According to HSE06 ΔSCF on r²SCAN+rVV10 geometries, a Cl atom (in AlCl3; bonded to Al; one of 6 alike) of reacted Al2Cl6 (split into 2 × AlCl3 (on O)) on (101)-oriented α-cristobalite SiO2 with a single-silanol surface concentration of 4.9 × 10¹⁴ cm⁻² (surface coverage 0.61 nm⁻²) (remark: its lab check passed, but had no case like this; other products may be lower) has a binding energy Eb of the chlorine 2p3/2 level with respect to the vacuum level of the surface without adsorbates (calibrated to one measured line) of 204.76 eV.
According to r²SCAN ΔSCF on r²SCAN+rVV10 geometries, a Cl atom (bonded to Al, and to Si of the surface; one of 2 alike) of intact adsorbed AlCl3 on bare Si(100) in the p(2×2) buckled-dimer reconstruction (surface coverage 0.85 nm⁻²) (remark: its lab check passed, but had no case like this) has a binding energy Eb of the chlorine 2p3/2 level with respect to the vacuum level of the surface without adsorbates (calibrated to one measured line) of 204.88 eV.
According to PBEsol ΔSCF on r²SCAN+rVV10 geometries, a Cl atom (in Cl3OW; bonded to W, and to Ru of the surface) of reacted WOCl4 (split into Cl3OW (on Ru) and Cl (on Ru)) on Ru(0001) (clean surface) (surface coverage 0.99 nm⁻²) (remark: its lab check passed, but had no case like this; other products may be lower) has a Cl 2p3/2 BE (vs. EF, one-point calibration to experiment) of 199.17 eV.
At the PBEsol ΔSCF on r²SCAN+rVV10 geometries level, a Cl atom (bonded to Al; accepting 2 H bonds from O; one of 3 alike) of intact adsorbed AlCl3 on hydroxylated α-Al2O3(0001), with 15.3 bridging OH per nm² (coverage 0.73 per nm²) (remark: its lab check passed, but had no case like this) shows a binding energy Eb of the chlorine 2p3/2 level with respect to the vacuum level of the surface without adsorbates (calibrated to one measured line) of 203.74 eV.